Computed values

AuGeLa (P-6m2) was studied in PET-OMat-S (machine-learned potential), where its formation enthalpy equals -0.87 eV/atom. Ag₂AuZn (I-4m2) was studied in DFT-r2SCAN, where its formation enthalpy equals -0.09 eV/atom. NbPd₂ (Cmcm) was studied in DFT-r2SCAN, where its formation enthalpy equals -0.40 eV/atom. Ag₂BeSe₄Ti (I-4) was studied in DFT-PBEsol, where its formation enthalpy equals -0.54 eV/atom. Cd₂MgSTe₂ (I-4m2) was studied in PET-OMAD-S (machine-learned potential), where its formation enthalpy equals -0.58 eV/atom. CsLiS₂Zn (C2/c) was studied in DFT-r2SCAN, where its formation enthalpy equals -1.31 eV/atom. Pd7Zn (Fm-3m) was studied in DFT-r2SCAN, where its formation enthalpy equals -0.18 eV/atom. CGeSc₂ (P6₃/mmc) was studied in DFT (LDA), where its formation enthalpy equals -0.72 eV/atom. magnesium indium telluride (MgIn₂Te₄) (I4/m) was studied in mBEEF, where its formation enthalpy equals -0.50 eV/atom. Within BEEF-vdW, GaV (Cmcm) is found to have a formation enthalpy of -0.10 eV/atom. Within optPBE-vdW, Cd₃Se₄Sn (I-42m) is found to have a formation enthalpy of -0.49 eV/atom. CuPtAl2 (Cmmm) was studied in DFT-PBEsol (remark: doubtful: it relaxed to a cell whose proportions differ from the given one's by over 8%), where its formation enthalpy equals -0.61 eV/atom. Within PET-OMat-S (machine-learned potential), Y3PS2 (P-3m1) is found to have a formation enthalpy of -1.95 eV/atom. aluminum arsenate (AlAsO₄) (Cmmm) was studied in SevenNet-l3i5 (machine-learned potential), where its formation enthalpy equals -1.94 eV/atom. Measurements on AlAsO4 (P3121) find a formation enthalpy of -1431.1 kJ/mol (298.15 K). Within DFT-PBEsol, Ba₆SSeTe₄ (C2/m) is found to have a formation enthalpy of -1.88 eV/atom. Within DFT (LDA), Ag₅Cd (P4/mmm) (remark: doubtful: it includes the strain energy of another functional's geometry) is found to have a formation enthalpy of 0.01 eV/atom. Within AM05, ordered In₀.₅Al₀.₅P₀.₂₅Sb₀.₂₅As₀.₅ (Pm) is found to have a formation enthalpy of -0.23 eV/atom. Within r²SCAN+SOC, AsGeRu₂Sr (I4mm) is found to have a formation enthalpy of -0.67 eV/atom. Within DFT (LDA), AgMn₂Te₄Tl (I-42m) (remark: doubtful: it includes the strain energy of another functional's geometry) is found to have a formation enthalpy of 0.18 eV/atom. Al₆TiV (P4/mmm) was studied in r²SCAN+SOC, where its formation enthalpy equals -0.39 eV/atom. Ca₂MgTe₃ (Cmcm) was studied in DFT (LDA) (remark: doubtful: it includes the strain energy of another functional's geometry), where its formation enthalpy equals -1.26 eV/atom. Within DFT-PBEsol, ordered CdS₀.₂₅Se₀.₇₅ (Pm) is found to have a formation enthalpy of -0.58 eV/atom. Within DFT-r2SCAN, IrNbTaTi (F-43m) is found to have a formation enthalpy of -0.52 eV/atom. IrNb₃Pd₂ (P4/mmm) was studied in DFT-HSE06, where its formation enthalpy equals -0.48 eV/atom.